Pm3̄m SrTiO₃(100) on a Pnma CaSnO₃(010) substrate by r2SCAN+rVV10 -> separation work 2.93 J/m2, minimum atom–atom distance between film and substrate 1.93 Å, interface dipole 1.65 eV
Pm-3m ScPt(110) on P63/mmc MoTe2(0001), fit 2 by r2SCAN+rVV10 -> minimum atom–atom distance between film and substrate 2.92 Å, interface dipole -0.507 eV
Ca-terminated CaZrO₃(010) (orthorhombic perovskite structure) with an Ir(001) overlayer by r2SCAN+rVV10 (remark: this method failed a lab check: a work of adhesion's change between two substrates) -> ideal work of separation (W_sep) 1.49 J/m2, min(W_sep, 2γ_metal) 1.49 J/m2, contact angle 126 degrees
Ia3̄ Y₂O₃(110) with a Cmc2₁ Gd₃GaO₆(110) overlayer by r2SCAN+rVV10 with HSE06 band edges (remark: 4f levels left out) -> valence band lineup (Gd₃GaO₆ measured from Y₂O₃) 0.397 eV, conduction band lineup (Gd₃GaO₆ measured from Y₂O₃) 0.0451 eV